Relaxed structures from a DFT study of F on O's site in ZrO2 (P21/c)

They can include metastable forms and reference structures, such as a clean host or a free molecule. Learned potentials proposed many of the starting structures, and made any amorphous part.

A periodic cell (FO95Zr48, charge +1), relaxed in HSE06:
144
Lattice="-4.2917 -10.4497 -5.2508 4.2917 -10.4497 5.2508 -11.1685 5.2249 5.2802" pbc="T T T"
Zr -3.382 -10.228 -3.731
O -4.944 -9.109 -2.742
O -4.496 -11.797 -2.503
O -4.493 -6.565 -2.501
O -2.618 -14.77 -1.838
O -2.615 -9.555 -1.836
O -7.766 -9.54 -1.816
O -2.617 -4.319 -1.835
Zr -6.06 -10.68 -1.532
Zr -6.059 -5.446 -1.52
Zr -3.819 -13.29 -1.096
Zr -8.965 -8.051 -1.083
Zr -3.788 -8.052 -1.112
O -2.11 -17.381 -0.781
O -7.255 -12.167 -0.781
O -2.111 -12.161 -0.78
O -12.405 -6.944 -0.769
O -2.096 -6.938 -0.792
O -7.26 -6.919 -0.738
O -0.229 -19.63 -0.125
O -5.385 -14.403 -0.114
O -0.224 -14.4 -0.123
O -10.514 -9.171 -0.101
O -5.386 -9.166 -0.111
O -0.22 -9.182 -0.128
O -5.381 -3.962 -0.108
O -0.225 -3.953 -0.124
O -10.559 -3.937 -0.098
O -4.927 -11.711 0.128
O -4.911 -6.505 0.129
O -10.081 -6.468 0.15
O -3.047 -13.968 0.792
O -8.19 -8.704 0.83
O -3.049 -8.744 0.788
O -8.206 -3.557 0.8
O -13.365 -3.497 0.819
O -3.051 -3.515 0.802
Zr -1.34 -18.067 1.104
Zr -1.333 -12.851 1.106
Zr -6.488 -12.841 1.116
Zr -6.409 -7.723 1.055
Zr -11.651 -7.618 1.124
Zr -1.337 -7.619 1.107
Zr -11.673 -2.354 1.117
Zr -6.502 -2.396 1.118
Zr -1.336 -2.391 1.102
Zr -4.245 -15.455 1.535
Zr 0.904 -15.442 1.523
Zr -4.214 -10.254 1.542
Zr 0.909 -10.229 1.525
Zr -4.246 -5.001 1.533
Zr 0.904 -5.001 1.527
Zr -9.523 -4.936 1.526
Zr -4.247 0.224 1.536
Zr -9.396 -10.224 1.553
O -7.683 -11.338 1.847
F -7.739 -6.137 1.809
O -2.555 -6.139 1.85
O -2.544 -16.587 1.856
O -2.529 -11.364 1.857
O -12.834 -6.118 1.862
O -7.696 -0.912 1.859
O -2.54 -0.902 1.851
O -5.812 -14.338 2.52
O -0.659 -14.334 2.508
O -10.96 -9.094 2.529
O -5.786 -9.135 2.507
O -0.658 -9.111 2.505
O -10.986 -3.86 2.52
O -5.837 -3.903 2.522
O -0.665 -3.887 2.506
O -5.81 1.338 2.516
O -5.466 -6.579 2.736
O -5.358 -17.024 2.769
O -10.512 -11.778 2.776
O -5.354 -11.805 2.762
O -0.199 -11.795 2.759
O -0.214 -6.568 2.754
O -10.5 -6.545 2.769
O -5.361 -1.352 2.766
O -10.515 -1.337 2.776
O -8.633 -14.774 3.445
O -3.475 -14.772 3.42
O -3.471 -9.554 3.431
O -8.627 -9.546 3.437
O 1.678 -9.546 3.409
O -8.631 -4.344 3.397
O -3.501 -4.337 3.429
O -8.628 0.899 3.434
Zr -6.927 -15.9 3.738
Zr -6.921 -10.673 3.741
Zr -1.761 -10.677 3.746
Zr -1.775 -5.45 3.736
Zr -6.921 -0.219 3.745
Zr -12.08 -10.667 3.76
Zr -12.087 -5.457 3.768
Zr -6.896 -5.396 3.816
Zr -12.072 -0.212 3.757
Zr -9.84 -13.279 4.177
Zr -4.673 -13.288 4.162
Zr 0.479 -13.284 4.16
Zr -9.823 -8.051 4.173
Zr -4.677 -8.064 4.163
Zr 0.479 -8.06 4.155
Zr -9.821 -2.83 4.181
Zr -4.666 -2.822 4.169
Zr -9.827 2.393 4.173
O -8.105 -6.922 4.446
O -8.13 -12.151 4.481
O -2.973 -12.168 4.486
O 2.183 -12.159 4.469
O -2.984 -6.934 4.474
O -8.118 -1.715 4.487
O -6.241 -9.171 5.136
O -1.087 -9.18 5.138
O -6.241 -3.952 5.158
O -10.946 -11.715 5.404
O -5.793 -11.714 5.393
O -0.643 -11.722 5.393
O -10.943 -6.499 5.404
O -5.784 -6.478 5.397
O -0.647 -6.495 5.384
O -10.939 -1.273 5.407
O -5.791 -1.266 5.399
O -10.94 3.955 5.403
O -3.913 -8.737 6.049
O 1.245 -8.742 6.044
O -9.061 -8.722 6.058
O -9.052 -3.521 6.052
O -3.913 -3.501 6.063
O -9.061 1.712 6.066
Zr -7.351 -7.614 6.371
Zr -2.202 -7.619 6.364
Zr -7.358 -2.375 6.386
Zr -5.106 -10.227 6.796
Zr -5.098 -4.997 6.816
O -8.556 -11.327 7.113
O -8.545 -6.121 7.105
O -3.397 -6.125 7.109
O -8.557 -0.9 7.121
O -6.669 -9.101 7.772
O -6.669 -3.871 7.781
O -6.218 -6.564 8.025
Zr -7.786 -5.446 9.004
